Q: What does r²SCAN with HSE06 band edges give for a Sr substitutional on Al (Sr(Al)) in zinc-blende aluminum arsenide (F-43m, #216) (remark: this method missed its lab check)?
A: The upper limit of the stable charge-state range is 1 e and the minimum stable charge q_min is -1 e.

Task: estimate the dielectric-dependent range-separated hybrid r²SCAN result for Al_W in free-standing monolayer 2H-WSe2.
Answer: largest stable q (signed) 1 e and most negative thermodynamically stable charge -2 e

Q: What does HSE06 give for interstitial Mo in wurtzite CdSe (P63mc) (remark: a lower state may be missing; a further charge may be stable; this method missed its lab check)?
A: The upper limit of the stable charge-state range is 3 e and the minimum stable charge q_min is 0.00 e.

Q: What does r²SCAN with HSE06 band edges give for a Ge substitutional on Li (Ge(Li)) in ferroelectric lithium niobate (remark: a further charge may be stable)?
A: The upper limit of the stable charge-state range is 3 e and the minimum stable charge q_min is 1 e.

Task: estimate the DD-RSH-CAM result for the As interstitial (As(i)) in rhombohedral yttrium oxyfluoride (remark: a lower state may be missing; the guest may have taken a host atom's site; a further charge may be stable; this method missed its lab check).
Answer: upper limit of the stable charge-state range 5 e and minimum stable charge q_min -3 e

Q: What does HSE06 give for substitutional Ga (Ga(Ge)) in diamond-cubic germanium (Fd-3m, #227) (remark: this method missed its lab check)?
A: The upper limit of the stable charge-state range is 0.00 e and the minimum stable charge q_min is -1 e.

Q: What does HSE06 give for a La substitutional on Ge (La(Ge)) in rhombohedral germanium telluride (remark: a further charge may be stable; this method missed its lab check)?
A: The upper limit of the stable charge-state range is 1 e and the minimum stable charge q_min is 0.00 e.

Q: What does r²SCAN+rVV10 with HSE06 band edges give for a Mo substitutional on Al (Mo(Al)) in AlIn3As4 (P-43m, #215) (ordered alloy) (remark: a further charge may be stable)?
A: The upper limit of the stable charge-state range is 1 e and the minimum stable charge q_min is 0.00 e.